DFT results

formula	symmetry	functional	ħω_max [meV]
SmB2C2	P4/mbm, no. 127	r2SCAN	160
PrRh3C	Pm-3m, no. 221	r2SCAN	69
TiTe4	P4/mcc, no. 124	PBEsol with spin–orbit coupling	36
yttrium platinum borocarbide (YPt2B2C)	I4/mmm, no. 139	PBEsol with spin–orbit coupling	170
MgTaRuRh	F-43m, no. 216	r2SCAN	43
pyrite-type palladium diantimonide	-	r2SCAN	24
Ca6Sn2ON	Fm-3m	PBEsol with spin–orbit coupling	49
CaRh6As4	P-6m2, no. 187	r2SCAN	33